formula & space group & case & method & remark & result \\
\hline
YCuSi & Cmcm & - & r2SCAN+D3(BJ) & - & density of states within about 0.4 eV of the Fermi level 0.394 states/eV per atom \\
HfScB4 & P6/mmm & superlattice, 1/1 stacking & M11-L & - & density of states within about 0.4 eV of the Fermi level 0.219 states/eV per atom \\
FePtNi2N & P4/mmm & - & DFT (PBEsol) & not the ground state & density of states within about 0.4 eV of the Fermi level 1.058 states/eV per atom; shear modulus (Hill average) 85.23 GPa; Young's modulus (Hill average) 229.6 GPa; elastic constant C11 398.8 GPa; elastic constant C12 184.0 GPa; elastic constant C13 175.1 GPa \\
Sr4P3N & Cm & - & DFT (r2SCAN) & - & density of states within about 0.4 eV of the Fermi level 0.455 states/eV per atom; highest zone-centre vibration of the computed cell 998.7 cm⁻¹ \\
NaAgCdPbO4 & I-4 & - & DFT (r2SCAN) & - & density of states within about 0.4 eV of the Fermi level 0.463 states/eV per atom; highest zone-centre vibration of the computed cell 543.2 cm⁻¹; energy of mixing from Ag2CdPbO4 and Na2CdPbO4 in the I-42m structure -1.217 meV/atom \\
Cu10InSn & C2/m & -2.4% biaxial strain in the (010) plane & hybrid DFT (HSE06) & doubtful & density of states within about 0.4 eV of the Fermi level 0.212 states/eV per atom \\
Ni2PdPt3Sb6 & R-3 & - & DFT (PBEsol) & - & density of states within about 0.4 eV of the Fermi level 0.521 states/eV per atom; shear modulus (Hill average) 37.16 GPa; Young's modulus (Hill average) 101.9 GPa; highest zone-centre vibration of the computed cell 228.5 cm⁻¹; energy of mixing from NiPtSb2 and PdPtSb2 in the P-3m1 structure 9.611 meV/atom; Poisson's ratio (Hill average) 0.371 \\
Zr2Ta2SiGe & Imma & -1% biaxial strain in the (001) plane & OFR2 & - & density of states within about 0.4 eV of the Fermi level 0.395 states/eV per atom \\
W2SnMoS8 & P3m1 & - & rev-vdW-DF2 & - & density of states within about 0.4 eV of the Fermi level 0.077 states/eV per atom \\
SrYAl3Ga & R3m & - & vdW-DF2 & - & density of states within about 0.4 eV of the Fermi level 0.549 states/eV per atom; energy of mixing from SrYAl4 and SrYGa4 in the F-43m structure 1.516 meV/atom \\
NbV2Fe3Ir3Ni3 & P-1 & - & DFT (PBEsol) & doubtful & density of states within about 0.4 eV of the Fermi level 0.703 states/eV per atom; spin polarisation near the Fermi level -29.02 %; shear modulus (Hill average) 136.9 GPa; Young's modulus (Hill average) 348.1 GPa; highest zone-centre vibration of the computed cell 274.6 cm⁻¹; largest spin moment on one atom 1.991 μB \\
YScAg2 & P4/mmm & - & DFT (PBEsol) & - & density of states within about 0.4 eV of the Fermi level 0.930 states/eV per atom; shear modulus (Hill average) 29.52 GPa; Young's modulus (Hill average) 79.07 GPa; highest zone-centre vibration of the computed cell 180.9 cm⁻¹; energy of mixing from YAg and ScAg in the Pm-3m structure 23.04 meV/atom; Poisson's ratio (Hill average) 0.339 \\
Ti3C2P & P63/mmc & - & DFT (PBEsol) & - & density of states within about 0.4 eV of the Fermi level 0.392 states/eV per atom; shear modulus (Hill average) 130.5 GPa; Young's modulus (Hill average) 326.5 GPa; elastic constant C11 339.1 GPa; elastic constant C12 149.3 GPa; elastic constant C13 152.2 GPa \\
Bi4Te3O4 & Amm2 & - & LAK & - & density of states within about 0.4 eV of the Fermi level 0.131 states/eV per atom \\
TiAsSe & C2/m & - & DFT (PBEsol) & doubtful: it relaxed to a cell whose proportions differ from the given one's by over 8% & density of states within about 0.4 eV of the Fermi level 0.211 states/eV per atom; highest zone-centre vibration of the computed cell 319.3 cm⁻¹ \\
Co2MnFe & P4/mmm & - & DFT (LDA) & - & density of states within about 0.4 eV of the Fermi level 0.806 states/eV per atom; spin polarisation near the Fermi level 22.62 %; largest spin moment on one atom 2.743 μB \\
RuPt & P4/mmm & - & AM05 & - & density of states within about 0.4 eV of the Fermi level 1.315 states/eV per atom; energy of mixing from Pt and Ru in the Fm-3m structure 12.42 meV/atom \\
Ba3Lu2O7 & I4/mmm & (110) plane strained biaxially by +2% & DFT (r2SCAN) & - & density of states within about 0.4 eV of the Fermi level 0.960 states/eV per atom; energy relative to the unstrained cell 7.702 meV/atom; mean in-plane stress, positive in tension 3.431 GPa \\
Co3Ni5 & P2/m & - & optB88-vdW & - & density of states within about 0.4 eV of the Fermi level 1.236 states/eV per atom; spin polarisation near the Fermi level -65.24 %; largest spin moment on one atom 1.648 μB \\
RuRhPt4Al6 & I4/mmm & - & revTPSS & - & density of states within about 0.4 eV of the Fermi level 0.278 states/eV per atom \\
Sc4BiSb3Te4 & I4mm & - & vdW-DF-C09 & - & density of states within about 0.4 eV of the Fermi level 0.494 states/eV per atom \\
Y6PdPtAg4 & I4/mmm & - & WC & - & density of states within about 0.4 eV of the Fermi level 0.750 states/eV per atom \\
Sc6CoNi3Zn2 & I4mm & (001) plane strained biaxially by -0.8% & DFT (r2SCAN) & - & density of states within about 0.4 eV of the Fermi level 0.636 states/eV per atom; energy relative to the unstrained cell 1.382 meV/atom; mean in-plane stress, positive in tension -1.538 GPa \\
Ti3CoIr2Al6 & Cmmm & under 20 GPa & hybrid DFT (HSE06) & - & density of states within about 0.4 eV of the Fermi level 0.401 states/eV per atom \\